Task: estimate the PBEsol+D3(BJ) result for Be3ZnTe3S (R3m) (Cm order with 50% unlike pairs) (remark: doubtful: it includes the strain energy of another functional's geometry).
Answer: energy relative to the R3m order 0.003 meV/atom

Q: What does PET-OMat-S (machine-learned potential) give for monoclinic PbGe₃Te₄ (Cm)?
A: The energy relative to the R3m order is -14.10 meV/atom.